First-principles data

gaseous AlH3(NMe3), name: trihydrido(trimethylamine)aluminium by ωB97M-V//ωB97X-D3(BJ) -> change in the cation's energy on relaxing from the neutral's geometry -1.09 eV
gaseous CH2FCN, name: fluoroacetonitrile by ωB97M-V//ωB97X-D3(BJ) -> change in the cation's energy on relaxing from the neutral's geometry -0.26 eV
gaseous CaO, name: calcium monoxide by ωB97M-V//ωB97X-D3(BJ) -> change in the cation's energy on relaxing from the neutral's geometry -0.21 eV, change in the anion's energy on relaxing from the neutral's geometry -0.07 eV
gaseous Mo(iPr)F5, name: pentafluoro(isopropyl)molybdenum by ωB97M-V//ωB97X-D3(BJ) (remark: DFT may falsely share the charge between the ion's pieces) -> change in the cation's energy on relaxing from the neutral's geometry (the cation is in loosely held pieces) -2.93 eV
gaseous Si(OtBu)2, name: bis(tert-butoxo)silicon by ωB97M-V//ωB97X-D3(BJ) -> change in the cation's energy on relaxing from the neutral's geometry -0.57 eV
gaseous HfCpMe, name: (cyclopentadienyl)(methyl)hafnium by ωB97M-V//ωB97X-D3(BJ) (remark: spin-contaminated) -> change in the cation's energy on relaxing from the neutral's geometry -0.36 eV, change in the anion's energy on relaxing from the neutral's geometry -0.01 eV
gaseous H3PO3, name: phosphonic acid by ωB97M-V//ωB97X-D3(BJ) -> change in the cation's energy on relaxing from the neutral's geometry -0.83 eV
gaseous InI, name: indium monoiodide by ωB97M-V//ωB97X-D3(BJ) (remark: the ion may have a lower form) -> change in the cation's energy on relaxing from the neutral's geometry 0.02 eV
gaseous Mo(MeCp)2, name: bis(methylcyclopentadienyl)molybdenum by ωB97M-V//ωB97X-D3(BJ) -> change in the cation's energy on relaxing from the neutral's geometry -0.15 eV, change in the anion's energy on relaxing from the neutral's geometry 0.00 eV
gaseous IrBr2, name: iridium dibromide by ωB97M-V//ωB97X-D3(BJ) (remark: a ground state's spin is unsure) -> change in the cation's energy on relaxing from the neutral's geometry -0.03 eV
gaseous GaCl(OH2), name: aquachlorogallium by ωB97M-V//ωB97X-D3(BJ) -> change in the cation's energy on relaxing from the neutral's geometry -0.72 eV
gaseous TiCl3(OSiMe3), name: trichloro(trimethylsiloxo)titanium by ωB97M-V//ωB97X-D3(BJ) -> change in the cation's energy on relaxing from the neutral's geometry -1.02 eV, change in the anion's energy on relaxing from the neutral's geometry -0.73 eV
gaseous SF3Cl, name: chlorotrifluorosulfur by ωB97M-V//ωB97X-D3(BJ) -> change in the cation's energy on relaxing from the neutral's geometry (the cation is in loosely held pieces) -1.73 eV, change in the anion's energy on relaxing from the neutral's geometry -1.74 eV
gaseous Ga(SMe)3, name: tris(methanethiolato)gallium by ωB97M-V//ωB97X-D3(BJ) -> change in the cation's energy on relaxing from the neutral's geometry -0.30 eV
gaseous MoO(OH), name: hydroxooxomolybdenum by ωB97M-V//ωB97X-D3(BJ) -> change in the cation's energy on relaxing from the neutral's geometry -0.14 eV, change in the anion's energy on relaxing from the neutral's geometry -0.05 eV
gaseous Si(vinyl)3, name: trivinylsilicon by ωB97M-V//ωB97X-D3(BJ) -> change in the cation's energy on relaxing from the neutral's geometry -0.69 eV, change in the anion's energy on relaxing from the neutral's geometry -0.49 eV